Calculated properties

[r²SCAN+D3(BJ)] orthorhombic InBNAs (space group Amm2): formation energy = -0.20 eV/atom
[DFT-LDA] hexagonal Be5Hf (space group P6/mmm): formation energy = -0.23 eV/atom